DFT results

KLiO in #64 / GGA-PBEsol (remark: without LO-TO splitting) / highest-frequency Γ mode without LO–TO splitting: 673 cm-1
ordered Mg<sub>0.5</sub>Cd<sub>0.5</sub>SiP<sub>2</sub> in #82 / HSE (remark: doubtful: it includes the strain energy of another functional's geometry) / formation enthalpy: -0.38 eV per atom
TiCoCuAl in Pmmm / r²SCAN / electronic density of states near the Fermi level (within about 0.2 eV): 0.725 states/eV per atom / Fermi-surface average of v<sub>F</sub>: 3.444 10⁵ m/s / intraband plasma frequency ω<sub>p</sub> (isotropic average): 4.676 eV / ⟨ρλ⟩ (orientational average): 9.279 10⁻¹⁶ Ω m²
Hg<sub>4</sub>MgZnSe<sub>4</sub>Te<sub>2</sub> in #21 / HSE / formation enthalpy: -0.55 eV per atom
SrCu in #166, uniaxial strain ∥ [0001]: -1% / r²SCAN / electronic density of states near the Fermi level (within about 0.2 eV): 0.537 states/eV per atom / Fermi-surface average of v<sub>F</sub>: 5.182 10⁵ m/s / E(ε) − E(0): 0.341 meV atom⁻¹ / uniaxial stress (tension positive): -0.348 GPa
Na2ZnSiTe4 in I-4 / HSE / theoretical energy gap: 2.54 eV
MgCdZnTe<sub>3</sub> in #160 / TPSS / formation enthalpy: -0.56 eV per atom
LiSrZnF<sub>6</sub> in #149 / HSE / atomic volume: 13.6 Å3/atom
Ru2GaAl in Fm-3m, on the lattice of Co2GaAl / TPSS / theoretical energy gap: 0.00 eV
hexagonal Co<sub>2</sub>Ge / GGA-PBEsol / electronic density of states near the Fermi level (within about 0.2 eV): 1.053 states/eV per atom
ordered Mg<sub>0.5</sub>Hg<sub>0.5</sub>Se<sub>0.75</sub>Te<sub>0.25</sub> in #160, biaxially strained by -1% in the (11-20) plane / r2SCANh / theoretical lowest direct band-gap energy E<sub>dir</sub>: 0.847 eV / E(ε) − E(0): 1.349 meV atom⁻¹ / avg. in-plane stress (+ = tension): -0.734 GPa
P<sub>2</sub>SSe<sub>2</sub> in #71 / r²SCAN / theoretical energy gap: 0.00 eV
Sc<sub>3</sub>As<sub>2</sub> in #166 / PET-OMat-S (machine-learned potential) (remark: without LO-TO splitting) / highest-frequency Γ mode without LO–TO splitting: 253 cm-1
CaSnCl<sub>4</sub> in #12 / HSE / theoretical energy gap: 3.82 eV
Sc<sub>3</sub>AuGa<sub>2</sub> in #123 / GGA-PBEsol / ab-plane ρ × λ: 14.46 10⁻¹⁶ Ω m² / c-axis resistivity–mean free path product: 23.18 10⁻¹⁶ Ω m² / ν<sub>VRH</sub>: 0.331
HfAlC2 in P4/mmm, +2.4% uniaxial strain along [001], other dimensions held / r²SCAN / average nearest-neighbor distance: 2.263 Å / minimum first-shell distance around C: 2.263 Å / maximum first-shell C–neighbour separation r<sub>max</sub>: 2.282 Å